{"formula": "O9Pb2SnTi3", "sg": "P-3m1", "xc": "SevenNet-0 (machine-learned potential)", "remark": "without LO-TO splitting", "highest Γ-point phonon frequency [cm^-1]": 758}
{"formula": "rock-salt columbium carbide", "case": "+1.6% (001) biaxial strain, out-of-plane dimension fixed", "observed": "unstrained NbC (Fm-3m): zone-centre TO phonon 17 THz (zone-centre optical mode, TO and LO not distinguished)", "xc": "GGA-PBE", "remark": "without LO-TO splitting", "highest Γ-point phonon frequency [cm^-1]": 516}
{"formula": "θ-CuGa2", "xc": "PBE+D3(BJ)", "remark": "without LO-TO splitting", "highest Γ-point phonon frequency [cm^-1]": 248}
{"formula": "AlO6Y3", "sg": "R3", "xc": "MACE-MPA-0 (machine-learned potential)", "remark": "without LO-TO splitting", "highest Γ-point phonon frequency [cm^-1]": 613}